Task: estimate the r2SCAN+SOC result for a (110) slab of PbClBr (Pnma) (7.8 Å slab) (remark: doubtful: it includes the strain energy of another functional's geometry).
Answer: surface energy per unit area 0.17 J/m²

Task: estimate the DFT-HSE06 result for the (11-20) surface of Co2NiCu (R3m) (6.2 Å film) (remark: doubtful: it includes the strain energy of another functional's geometry).
Answer: surface energy per unit area 1.50 J/m²

Q: What does PET-OMAD-S (machine-learned potential) give for the (100) surface of CaIn2Ir4Ge4 (I-42m) (10.3 Å film)?
A: The surface energy per unit area is 1.84 J/m².

Task: estimate the DFT-HSE06 result for a (10-10) slab of In3AuCa3Ge2 (P-62m) (12.7 Å slab) (remark: doubtful: it includes the strain energy of another functional's geometry).
Answer: surface energy per unit area 0.83 J/m²

Task: estimate the HSE12s result for a (10-10) slab of TiLiRb2Cl6 (P-3m1) (18.1 Å slab).
Answer: surface energy per unit area 0.09 J/m²

Task: estimate the DFT-r2SCAN result for a (100) slab of BiPt2Y2 (P4/mbm) (3.9 Å slab).
Answer: surface energy per unit area 1.23 J/m²

Task: estimate the SevenNet-0 (machine-learned potential) result for the (010) surface of La2Co2Ge2N (C2/m) (9.8 Å film).
Answer: surface energy per unit area 1.02 J/m²

Q: What does HSE12 give for a (100) slab of AlTaY (P4/nmm) (8.1 Å slab) (remark: doubtful: it includes the strain energy of another functional's geometry)?
A: The surface energy per unit area is 1.78 J/m².

Task: estimate the LDA (VWN) result for the (10-11) surface of Fe2CoNi2 (R-3m) (8.5 Å film) (remark: doubtful: it includes the strain energy of another functional's geometry).
Answer: surface energy per unit area 2.79 J/m²

Q: What does PET-OMAD-S (machine-learned potential) give for the (110) surface of CaMgAu2 (P4/mmm) (7.2 Å film)?
A: The surface energy per unit area is 0.66 J/m².

Q: What does DFT-HSE06 give for a (010) slab of In2PSb (P21/m) (8.3 Å slab) (remark: doubtful: it includes the strain energy of another functional's geometry)?
A: The surface energy per unit area is 0.41 J/m².

Q: What does DFT-PBEsol give for a (10-10) slab of delafossite GaCuO2 (R-3m) (6.0 Å slab)?
A: The surface energy per unit area is 1.68 J/m².

Q: What does DFT-PBEsol give for the (110) surface of LiTaIrAl (F-43m) (6.5 Å film)?
A: The surface energy per unit area is 2.48 J/m².

Task: estimate the PET-OMat-S (machine-learned potential) result for the (100) surface of KMnCl3 (P4/mbm) (6.9 Å film) (remark: not the ground state).
Answer: surface energy per unit area 0.08 J/m²

Q: What does DFT-PBEsol give for a (010) slab of Al3Au2NiZrSc2 (Amm2) (6.2 Å slab)?
A: The surface energy per unit area is 1.81 J/m².

Task: estimate the DFT-HSE06 result for a (001) slab of WTi4 (P21/m) (13.8 Å slab) (remark: doubtful: it includes the strain energy of another functional's geometry).
Answer: surface energy per unit area 2.15 J/m²

Q: What does DFT-HSE06 give for a (001) slab of BiRuO4 (P21/c) (7.3 Å slab) (remark: doubtful: it includes the strain energy of another functional's geometry)?
A: The surface energy per unit area is 0.47 J/m².

Q: What does DFT-PBEsol give for a (10-10) slab of Ga3NiSc3Ge2 (P-62m) (17.2 Å slab)?
A: The surface energy per unit area is 1.16 J/m².

Q: What does PET-MAD-S 1.6 (machine-learned potential) give for a (010) slab of Sr3SiCl2 (Immm) (13.2 Å slab)?
A: The surface energy per unit area is 0.22 J/m².

Q: What does DFT-PBEsol give for a (110) slab of MoTi3 (Imma) (4.5 Å slab)?
A: The surface energy per unit area is 2.09 J/m².

Task: estimate the DFT (LDA) result for a (100) slab of MgLiBN2 (I-4m2) (3.8 Å slab) (remark: doubtful: it includes the strain energy of another functional's geometry).
Answer: surface energy per unit area 0.77 J/m²

Task: estimate the DFT-PBEsol result for a (001) slab of Ni3La3Ge2 (Cmcm) (7.9 Å slab).
Answer: surface energy per unit area 1.21 J/m²

Q: What does PET-OMat-S (machine-learned potential) give for a (0001) slab of Ni3Nb (R-3m) (12.8 Å slab)?
A: The surface energy per unit area is 2.02 J/m².

Task: estimate the DFT-r2SCAN result for a (11-20) slab of Al4InP3Sb2 (R3m) (4.1 Å slab).
Answer: surface energy per unit area 0.55 J/m²